Computed values

The (100) surface plane of tetragonal Pt2AuGa2 in P4/mbm, #127 (11.1 Å thin film) was studied in MS-B86bl, where its E_vac − EF equals 4.87 eV.
Within HSE, a (100) surface slab of Fe2Pd8Ag (roughly 13 angstroms thick, using the ordered phase's crystallographic axes, outermost iron atoms replaced by nickel) is found to have an E_vac − EF of 4.59 eV.
The (110) surface of MgScZr2 in Pmm2 (10.3 Å film) was studied in GGA-PBEsol, where its E_vac − EF equals 3.89 eV.
The (100) surface plane of orthorhombic Co2Pt in Pnma, #62 (10.3 Å thin film) was studied in r²SCAN, where its E_vac − EF equals 4.62 eV.
The (10-11) surface plane of rhombohedral Pd2NiSn4 in R-3m, #166 (14.4 Å thin film) was studied in rMS-RPBEl, where its E_vac − EF equals 4.23 eV.
Within HSE, a (11-20) surface slab of BaNiF6 (approx. thickness 11 Å, Br instead of the outermost F) (remark: doubtful: the run may have ended in a false, metastable or unconverged electronic or spin state) is found to have an E_vac − EF of 5.83 eV.
The (100) surface plane of orthorhombic TaNbWSi6 in Fmm2, #42 (4.6 Å thin film) was studied in HSE03, where its E_vac − EF equals 4.33 eV.
The (010) surface plane of orthorhombic Ti3Ir in Immm, #71 (6.6 Å thin film) was studied in r2SCAN+SOC, where its E_vac − EF equals 4.46 eV.
The (110) surface plane of tetragonal Hf2MnRh in P4/mmm, #123 (11.2 Å thin film) was studied in optB88-vdW, where its E_vac − EF equals 3.96 eV.
Within vdW-DF3-opt2, the (010) surface of Ba6O5F in C2/m (17.4 Å film) is found to have an E_vac − EF of 2.57 eV.
The (001) surface plane of tetragonal TaPd2 in I4/mmm, #139 (8.4 Å thin film) was studied in DFT-LDA, where its E_vac − EF equals 5.37 eV.
The (100) surface of ScCo4Sb2 in P42/mnm (10.9 Å film) was studied in HSE (remark: doubtful), where its E_vac − EF equals 4.39 eV.
Within optPBE-vdW, the (110) surface plane of tetragonal MnCo4Al5 in P4/mmm, #123 (6.0 Å thin film) is found to have an E_vac − EF of 4.91 eV.
Within HISS, the (110) surface plane of cubic YB6 in Pm-3m, #221 (11.5 Å thin film) is found to have an E_vac − EF of 5.37 eV. Experimentally, YB6 (Pm-3m) has a work function of 2.22 eV (extrapolated to 0 K; increases linearly with temperature, thermionic emission).
Within r²SCAN, the (110) surface plane of tetragonal CaZr4Zn5 in P4/mmm, #123 (9.5 Å thin film) is found to have an E_vac − EF of 3.85 eV.
Within r²SCAN, the (100) surface plane of orthorhombic LaPdGa2Si in Imm2, #44 (12.5 Å thin film) is found to have an E_vac − EF of 3.94 eV.
Within BEEF-vdW, the (101) surface plane of tetragonal Sc2Cu2In in P4/mbm, #127 (12.3 Å thin film) is found to have an E_vac − EF of 3.55 eV.
Within PBEsol+SOC, the (110) surface plane of CsCl-type DyAl (5.0 Å thin film) is found to have an E_vac − EF of 3.03 eV.
The (010) surface plane of orthorhombic InGaAlSb3 in Amm2, #38 (8.7 Å thin film) was studied in GGA-PBEsol, where its E_vac − EF equals 4.46 eV.
The (100) surface plane of tetragonal LaCuCoP2 in I-4m2, #119 (5.9 Å thin film) was studied in GGA-PBEsol, where its E_vac − EF equals 3.92 eV.
Within GGA-PBEsol, the (001) surface of Zr6Zn5In in Immm (13.1 Å film) is found to have an E_vac − EF of 3.87 eV.
Within HSE, a (001) surface slab of CrPd4 (approx. thickness 8 Å, V instead of the outermost Cr) (remark: doubtful) is found to have an E_vac − EF of 4.74 eV.
Within optPBE-vdW, the (311) surface plane of cubic Cu3Ge in Pm-3m, #221 (11.0 Å thin film) is found to have an E_vac − EF of 4.62 eV. Experiment gives Cu3Ge (Pmmn) a work function of 4.47 eV (epitaxial film on sapphire, average value, Kelvin probe force microscopy).
Within DFT-LDA, the (110) surface of TiCo2Sn in P4/mmm (4.3 Å film) is found to have an E_vac − EF of 4.53 eV.
The (010) surface plane of monoclinic Hf2Ti3Ge4 in P2_1/c, #14 (10.3 Å thin film) was studied in GGA-PBEsol, where its E_vac − EF equals 3.49 eV.
Within r²SCAN, the (010) surface plane of monoclinic Y6CSe5 in C2/m, #12 (17.8 Å thin film) is found to have an E_vac − EF of 2.77 eV.
The (100) surface plane of tetragonal Sr2FeReO6 in I4/m, #87 (11.0 Å thin film) was studied in BLYP (remark: doubtful), where its E_vac − EF equals 3.35 eV.
Within mBEEF, a sheet of WVS4 in Cm (1 layer) is found to have an E_vac − EF of 6.19 eV.
Within HISS, the (100) surface of LaYBi in P4/nmm (9.2 Å film) is found to have an E_vac − EF of 3.17 eV.
The (010) surface plane of orthorhombic Sr2CaAu in Pnma, #62 (15.5 Å thin film) was studied in HSE12s, where its E_vac − EF equals 2.56 eV.
Within optB88-vdW, the (001) surface plane of monoclinic Pt2AuAg8 in C2/m, #12 (18.3 Å thin film) is found to have an E_vac − EF of 4.79 eV.
The (11-20) surface plane of rhombohedral BaPtAl2 in R3m, #160 (4.4 Å thin film) was studied in GGA-PBEsol, where its E_vac − EF equals 3.28 eV.